gallium(III) nitride, P_N–O_N pair, charge +1, atom: P with 4 Ga at 2.20 to 2.21 Å, part of the defect | r2SCAN ΔSCF (remark: such values missed their lab check, which had only other elements) | P 2p core-level binding energy shift relative to substitutional P on the Ga site in charge state +2: -5.65 eV | P 2p initial-state CLS vs. P_Ga (q = +2): -5.20 eV | P 2p XPS shift due to final-state effects (referenced to phosphorus substituting for gallium in the +2 charge state): -0.45 eV
CHOH* → HCO* + H* on Al/Rh-terminated RhAl(110) | r2SCAN+rVV10//rev-vdW-DF2 (remark: not checked against measurements) | energy change of the surface reaction, each species adsorbed on its own: -0.82 eV
carbon (space group Fd-3m, cubic), C primary knock-on atom (PKA), primary knock-on atom with 4 bonds to C, given 27.1 eV of kinetic energy along [-0.04 -0.73 1], 35° from head-on with a bonded neighbor, aimed 0.4 Å wide of the C atom 2.5 Å ahead, one 184-atom simulation at 0 K | HSE06 on r2SCAN geometries (remark: not checked against measurements) | max. PE over trajectory frames (perfect lattice taken as zero): 23.98 eV
surface reaction SiHN(C(CH3)(NCH(CH3)2))(CH(CH3)2)(ads) → iPr-amd(ads) + SiH(ads) on Cu(111), iPr-amd: N,N'-diisopropylacetamidinate | rev-vdW-DF2 (remark: not checked against measurements) | energy change of the surface reaction, each species adsorbed on its own: 0.34 eV
freestanding HfO2 membrane with (101) faces and 5 cation layers, derived from the tetragonal P42/nmc polymorph, indexed in a 3.6 × 3.6 × 5.2 Å basis, double-sided H2O adsorption, 6 per side per 45 Å² cell | r2SCAN on r2SCAN+rVV10 geometries (remark: not checked against measurements) | E − E_ref (ref.: bulk monoclinic P21/c with isolated H2O at 0 K): -81.3 meV per cation | E_rel of the parent crystal (reference: bulk monoclinic P21/c): 147.5 meV per cation
B-tantala, Cu_Ta defect, using elemental reference phases for the atomic chemical potentials | HSE06 (remark: a hybrid suits this metal reservoir poorly; not checked against measurements) | E_form (E_F at midgap): 9.95 eV | equilibrium charge state for a mid-gap Fermi level: -3 e | formation energy in the +4 charge state with the Fermi level at the valence band maximum: 8.36 eV | formation energy in the +3 charge state with the Fermi level at the valence band maximum: 8.77 eV | formation energy in the +2 charge state with the Fermi level at the valence band maximum: 9.28 eV | formation energy in the +1 charge state with the Fermi level at the valence band maximum: 10.44 eV
Nb(110) with 0.8 Br/nm² on the terrace, etch step *NbBr + *Br → NbBr2(g) (the Nb is an adatom, and takes Br from the terrace), in-plane supercell area: 1.23 nm2 | rev-vdW-DF2//r2SCAN+rVV10 (remark: not checked against measurements; the open-shell product is less sure) | energy change on desorption of the gaseous product: 5.76 eV
Cr + Bi system (two neutral atoms in free space), lowest potential curve found, separated-atom asymptote set to zero | scalar-relativistic CCSD(T) (remark: not checked against measurements) | interaction energy at a separation of 0.45 Å: 3533.8 eV | interaction energy at a separation of 0.5 Å: 2573.6 eV | interaction energy at a separation of 0.6 Å: 1410.7 eV | interaction energy at a separation of 0.7 Å: 802.0 eV | interaction energy at a separation of 0.8 Å: 482.5 eV | interaction energy at a separation of 0.9 Å: 305.8 eV
Mn at the Σ9 (114)[1-10] symmetric tilt grain boundary in bcc Mo, substitutional solute on the Mo site, 1.19 atoms nm⁻² | r2SCAN (remark: the functionals differ on the solute's moment) | magnetic moment of the Mn impurity: 2.42 Bohr magnetons
Ir (space group Fm-3m), interstitial S at the 1/2⟨110⟩ edge dislocation, Burgers vector 1/2⟨110⟩, line along ⟨112⟩, glide plane (111), one defect per 9.4 Å of line | r2SCAN on PBEsol geometries (remark: this method missed its lab check in other metals) | defect–dislocation interaction energy, with attraction counted as positive: 5.39 eV
amorphous oxide with a metal composition of In:Ga:Zn = 4:2:3, O atom (bonded to 3 In and 1 Ga at 1.92 to 2.30 Å), no defects, quench #4 | HSE06 on r2SCAN geometries (remark: such values missed their lab check; a learned potential made the glass) | ¹⁷O quadrupole coupling constant (C_Q): 2.29 MHz
gaseous HfOF2⁺, doublet, cation of: difluorooxohafnium | ωB97X-D3(BJ) | zero-point energy E_ZP: 0.162 eV
V_O point defect at the 180° DW on (100) in o-Hf0.5Zr0.5O2 (Pca2_1), tetragonal displacement pattern kept, polar layers unshifted, cations ordered on alternate (001) planes, 0 charge state, defect at (x, y, z) = (0.25, 0.25, 0.25) of the nonpolar parent cell, 4-fold O site, areal defect density 1/(51 Å²) on the wall | HSE06 on r2SCAN+rVV10 geometries (remark: not checked against measurements) | absolute energy difference between the two domains: 0.036 eV
titanium aluminum nitride Ti2AlN (space group P63/mmc, hexagonal) | r2SCAN | length of lattice vector a: 2.977 Å | length of lattice vector c: 13.620 Å; vs measured: a = 2.99, c = 13.61 Å
amorphous Si3N4 with 4.3 NH2 and 4.3 NH per nm², surface Si atom (bonded to 4 N, and to N of the adsorbate; 1.7 Å below the adsorbate-free surface's top heavy atom) beside intact adsorbed NH3, coverage 0.86 per nm² | HSE06 ΔSCF on r2SCAN+rVV10 geometries (remark: its lab check passed, but had no case like this; one small patch, and a learned potential made the glass; the surface is metastable, as it has a lower form) | Si 2p3/2 BE (vs. E_vac of the adsorbate-free surface, one-point calibration to experiment): 105.55 eV | Si 2p3/2 BE shift from the substrate signal: 0.28 eV
anatase-phase TiO2/HfO2 superlattice with (001) interfaces, C2 phase, 3/1 stacking of cation planes, no applied stress | DD-PBE0 on r2SCAN+rVV10 geometries (remark: not checked against measurements; its symmetry isn't settled) | calculated band gap: 3.7 eV
m-zirconium dioxide, migration of the Sn interstitial, path: the lowest for long-range travel along one line, charge 0 | r2SCAN (remark: a rival form or path lies close; not checked against measurements) | migration volume (positive if pressure raises the barrier): 10.0 Å^3 | biaxial strain sensitivity of the activation energy for migration, (001) plane, tension positive: -116 meV/% | slope of the hopping barrier versus tensile strain for uniaxial loading along [100]: -67 meV/%
hydrogenated amorphous silicon carbide (SiC:H) with 42% H (modelled as Si40C44H60), one Xe atom | transition-state theory on rev-vdW-DF2 on r2SCAN+rVV10 geometries (remark: not checked against measurements; the glass is a bond-switching model; uncertain by an order of magnitude or more; a real film may be far more permeable; in some cells the top is approximate, as no saddle converged) | log10 of the permeation coefficient in mol/(m·s·Pa) (low-pressure limit, 25 °C, median of 5 cells): -75.4 | log10 of the permeation coefficient in mol/(m·s·Pa) (low-pressure limit, 200 °C, median of 5 cells): -52.9 | log10 of the permeation coefficient in mol/(m·s·Pa) (low-pressure limit, 400 °C, median of 5 cells): -41.5
an O vacancy with added NH near the interface of amorphous HfO2 on amorphous InGaZn4O7, 0.6 Å into the amorphous InGaZn4O7 from interface 1 | HSE06 (remark: one site in one model; this method missed its lab check) | Fermi-contact term A_iso for N-14, atom of highest spin density, q = +1: 31.3 MHz
aqueous cleavage of the Ge-Ge bond of Ge(OH)2-Ge on an edge of a ten-atom cage cut from germanium and capped with H, as on a (100) face (a cluster model of germanium) by HF, plus 3 explicit H2O, etchant conc. 1 M, proceeding associatively | ωB97M-V/SMD//B3LYP-D4 (remark: this method missed its lab check; ωB97M-V's barriers for Ge and SiGe are far above those from measured etch rates) | free energy of activation ΔG_act (25 °C, max. rise from reactants or any prior minimum): 122.1 kJ/mol | decadic logarithm of the Eyring–Polanyi rate per bond in s⁻¹ at 25 °C with etchant at 1 mol dm⁻³: -8.6 | base-10 logarithm of the second-order rate constant per bond in L/(mol·s) from the Eyring equation at 25 °C and infinite dilution: -8.6
CNH2/C49-TiSi2(021) (Si-terminated, a < c < b) | optB88-vdW//rev-vdW-DF2 (remark: the same calculation in rev-vdW-DF2 missed its lab check) | ΔE_form with CH4, NH3 and H2 gases as the energy reference: 1.46 eV
surface reaction Al(N(CH3)2)I(ads) → Al(N(CH3)2)(ads) + I(ads) on Al3Sc(111) with Al/Sc termination | optB88-vdW//rev-vdW-DF2 (remark: this method puts whole depositions too far uphill) | energy change of the surface reaction, each species adsorbed on its own: 0.18 eV
B at the (10-12)[1-210] symmetric tilt boundary in hexagonal close-packed Ru, interstitial solute, N/A = 5.84 nm⁻² | LAK + Landauer transport (remark: the same calculation in r2SCAN missed its lab check on pure metals' clean boundaries; the solute changed the boundary's structure; may not be converged) | added area-specific resistance vs. the undoped boundary: 0.019 fΩ m² | resistance-area product: 0.569 fΩ m² | mean reflection coefficient for electrons: 49.9 % | area-normalised Landauer conductance, G/A: 0.8764 ×10¹⁵ S/m²
amorphous In-Ga-O with In:Ga = 1:1, O atom (bonded to 1 In and 2 Ga; 2.66 Å from the defect) at interstitial H (charge -1; as H on metal; nearest metals Ga at 1.5 Å, In at 1.9 Å, In at 3.1 Å, Ga at 3.2 Å and Ga at 3.2 Å) | HSE06 on r2SCAN geometries (remark: such values missed their lab check; a learned potential made the glass; usually not the lowest form at this charge) | ¹⁷O quadrupole coupling constant (C_Q): 6.29 MHz
gas-phase dissociation AlMe2(OiPr) → AlMe2 + OiPr | ωB97M-V//ωB97X-D3(BJ) (remark: not checked against measurements) | BDE(0 K): 5.13 eV
bare α-Al2O3(0001), O atom (in C2H3O2; bonded to C, and to Al of the surface) of reacted acetic acid (split into C2H3O2 (on Al) and H (on O)), coverage 0.73 per nm² | r2SCAN+rVV10 (remark: other products may be lower) | r(O-C): 1.30 Å | adsorbate–surface O–Al bond length: 1.79 Å | height h above the top non-H atom of the adsorbate-free slab: 2.2 Å
magnesia, Bi_Mg defect, +1 charge state, excluding phonon scattering by free carriers | PBEsol (partly with r2SCAN force constants) + T-matrix and Boltzmann transport (remark: the same calculation in r2SCAN missed its lab check on dopants that give free carriers; the defect's scattering is probably a little low) | n_defect for a 10% reduction in κ_L at 300 K: 1.1e+19 per cm³ | n_defect for a 50% reduction in κ_L at 300 K: 1.7e+20 per cm³
Mn on Mo's site in free-standing monolayer 2H-MoTe2 | dielectric-dependent range-separated hybrid r2SCAN | thermodynamically stable charge state with the Fermi level at mid-gap: 0.00 e | stable charge state, max.: 1 e | stable charge state, min.: -1 e
amorphous In-Zn-O with In:Zn = 2:1, O atom (bonded to 2 In and 2 Zn; 3.82 Å from the defect) at interstitial H (charge -1; as a hydroxyl; nearest metals In at 2.3 Å, Zn at 2.3 Å, In at 2.4 Å, In at 2.5 Å and In at 2.9 Å) | LAK on r2SCAN geometries (remark: such values missed their lab check; a learned potential made the glass; it may ionize in a larger cell; metals trap two of the electrons, and in HSE06 such forms are almost never as stable as charge +1; includes a lasting rearrangement of the glass) | ¹⁷O quadrupole coupling constant (C_Q): 3.71 MHz
H-covered Si(001)-2×1, neutral Pb atom on Si's site, 2.36 nm² cell | rev-vdW-DF2//r2SCAN+rVV10 (remark: r2SCAN+rVV10 missed its lab check) | segregation energy from the ninth atomic layer to the top atomic layer (negative if favourable): -0.20 eV | segregation energy from the ninth atomic layer to the second atomic layer (negative if favourable): -0.30 eV | segregation energy from the ninth atomic layer to the third atomic layer (between the dimer rows) (negative if favourable): -0.33 eV | segregation energy from the ninth atomic layer to the third atomic layer (under a dimer row) (negative if favourable): 0.04 eV | segregation energy from the ninth atomic layer to the fourth atomic layer (between the dimer rows) (negative if favourable): -0.26 eV | segregation energy from the ninth atomic layer to the fourth atomic layer (under a dimer row) (negative if favourable): 0.18 eV
diamond cubic Si (space group Fd-3m), interstitial Re, charge 0, spin 1/2, about D2 symmetry | DD-PBE0 on HSE06 geometries (remark: sensitive to the k-mesh) | net unpaired spin on all rhenium atoms combined: 0.25 electrons | net unpaired spin on all silicon atoms combined: 0.75 electrons
Sb in place of one Mo atom 2.4 Å below the Si-terminated Mo3Si(110) surface | RPBE on rescaled rev-vdW-DF2 geometries (remark: the same calculation in rev-vdW-DF2 missed its lab check on pure metals; metastable, as a structure with a displaced host atom lies over 1 eV lower) | ΔE_sub (Sb from SbH3(g) − 3/2 H2(g), Mo to Mo(s)): 2.16 eV | energy of segregation from the corresponding site 4.1 Å deep to this site (negative if favorable): 0.16 eV